DFT results

According to LAK on r2SCAN geometries, an O atom (bonded to 2 In and 1 Zn; 2.55 Å from the defect) at interstitial H (charge -1; as a hydroxyl; nearest metals Zn at 2.4 Å, In at 2.7 Å, In at 2.8 Å, Zn at 2.9 Å and In at 2.9 Å) in low-density a-InGaZnO$_{4}$ model with ρ = 4.75 g·cm⁻³ (remark: such values missed their lab check; a learned potential made the glass; metals trap two of the electrons, and in HSE06 such forms are almost never as stable as charge +1; includes a lasting rearrangement of the glass) has an oxygen-17 quadrupolar coupling C_Q of 5.02 MHz. At the RPBE-D3//r2SCAN+rVV10 level, Si(nPr)Cl3 adsorbed on dried amorphous SiO2, with strained, exposed Si and 1.4 free OH per nm² (coverage 0.69 per nm², intact) (remark: the same calculation in r2SCAN+rVV10 missed its lab check; one small patch, and a learned potential made the glass; the surface is metastable, as it has a lower form; at best metastable, as a reacted form is lower in r2SCAN+rVV10) shows an electronic adsorption energy ΔE$_{ads}$, exothermic negative of -0.74 eV.